Crystal & Symmetry & Method & Share of Tl s in the valence edge [%] \\
\hline
As1 O4 Tl3 & P6$_3$ & DFT (r2SCAN) & 40 \\
Cl1 Tl1 & Pm$\bar{3}$m & r2SCAN+rVV10 & 35 \\
Cl3 Mg1 Tl1 & Pnma & r2SCAN+rVV10 & 26 \\
Cl7 Na5 Tl2 & Cmmm & r2SCAN+rVV10 & 51 \\
B1 Se3 Tl3 & P2$_1$/m & r2SCAN+rVV10 & 22 \\
tetragonal TlInSe$_2$ & - & r2SCAN+rVV10 & 27 \\
Br3 Cd1 Tl1 & Pnma & r2SCAN+rVV10 & 29 \\